DFT results

At the DFT (r2SCAN) level, Ru2Ta3 in R-3m shows a density of 14.72 g/cm³, a mean distance to the nearest neighbour of 2.672 Å, a lattice constant a of 2.980 Å, a lattice constant c of 32.80 Å and a mean distance from the Ta site to its 12 nearest neighbours of 2.903 Å. At the DFT (r2SCAN) level, Rb3CsP2Br10 in Pmm2 shows a density of 3.532 g/cm³, a mean distance to the nearest neighbour of 2.777 Å, a lattice constant a of 7.857 Å, a lattice constant b of 7.889 Å, a lattice constant c of 9.483 Å and a mean distance from the Br site to its first shell of neighbours of 2.529 Å. According to DFT (r2SCAN), W5NbMo2 in Cmmm has a density of 15.55 g/cm³, a mean distance to the nearest neighbour of 2.744 Å, a lattice constant a of 6.354 Å, a lattice constant b of 12.73 Å, a lattice constant c of 6.356 Å and a mean distance from the Mo site to its 8 nearest neighbours of 2.749 Å. At the DFT (r2SCAN) level, Ag2SbGaTe4 in C2 shows a density of 5.607 g/cm³ and a mean distance to the nearest neighbour of 2.729 Å. According to DFT-PBEsol, Co5MoWTi in Amm2 has a density of 10.85 g/cm³, a mean distance to the nearest neighbour of 2.457 Å, a lattice constant a of 4.146 Å, a lattice constant b of 5.173 Å, a lattice constant c of 8.884 Å and a mean distance from the Ti site to its 12 nearest neighbours of 2.584 Å. According to DFT (r2SCAN), MnAu5Ag4 in P2/m (remark: not the ground state) has a density of 14.17 g/cm³, a mean distance to the nearest neighbour of 2.828 Å, a lattice constant a of 7.044 Å, a lattice constant b of 2.972 Å, a lattice constant c of 8.495 Å and a β of the conventional cell of 104.2 °. According to r²SCAN+D3(BJ), CdClI in Cm (Cm ordered phase, 50% dissimilar pairs) has a density of 5.024 g/cm³ and a mean distance to the nearest neighbour of 2.793 Å. According to DFT (r2SCAN), GaCuTe2 in I4/mcm has a density of 6.499 g/cm³, a mean distance to the nearest neighbour of 2.798 Å, a lattice constant a of 7.757 Å, a lattice constant c of 6.598 Å and a mean distance from the Cu site to its 10 nearest neighbours of 3.277 Å. Experiment gives GaCuTe2 (chalcopyrite, I-42d) a density of 5.99 g/cm³. At the DFT (r2SCAN) level, AlCu6Ti5 in Immm shows a density of 6.383 g/cm³, a mean distance to the nearest neighbour of 2.562 Å, a lattice constant a of 4.199 Å, a lattice constant b of 6.435 Å, a lattice constant c of 12.47 Å and a mean distance from the Cu site to its first shell of neighbours of 2.781 Å. According to DFT-PBEsol, SmS2 in P21/c has a density of 5.859 g/cm³, a mean distance to the nearest neighbour of 2.556 Å, a lattice constant a of 7.992 Å, a lattice constant b of 3.926 Å, a lattice constant c of 7.749 Å and a β of the conventional cell of 90.16 °. Experiment gives SmS2 (cubic) a density of 5.66 g/cm³. At the DFT (r2SCAN) level, AuLuTe2 in R-3m shows a density of 9.340 g/cm³, a mean distance to the nearest neighbour of 3.025 Å, a lattice constant a of 4.334 Å, a lattice constant c of 20.57 Å and a mean distance from the Lu site to its 6 nearest neighbours of 3.050 Å. According to DFT (r2SCAN), Cu3CS4 in I-42m has a density of 4.478 g/cm³, a mean distance to the nearest neighbour of 2.013 Å, a lattice constant a of 5.026 Å, a lattice constant c of 9.714 Å and a mean distance from the C site to its 4 nearest neighbours of 1.860 Å.